Compound & Space group & Case & Method & Density of states within about 0.2 eV of the Fermi level [states/eV per atom] \\
\hline
HfZr$_{2}$N$_{3}$ & P$\bar{3}$m1, #164 & (10$\bar{1}$0) facet, 11.2 Å thick layer & vdW-DF2 & 0.392 \\